Computed values

rhombohedral HgInSbSe in R3m, using the CdInSbSe cell parameters by PBEsol → elastic modulus C44 15.63 GPa, ν_VRH 0.338, speed of sound (longitudinal, polycrystalline) 3.213 km s⁻¹, isotropic aggregate V_S 1.588 km s⁻¹, Debye temperature from elastic wave velocities 168.0 K
tetragonal Zr4PtCu in I422 by EAM (force field) → elastic modulus C44 42.75 GPa, ν_VRH 0.417, speed of sound (longitudinal, polycrystalline) 4.090 km s⁻¹, isotropic aggregate V_S 1.541 km s⁻¹, Debye temperature from elastic wave velocities 193.1 K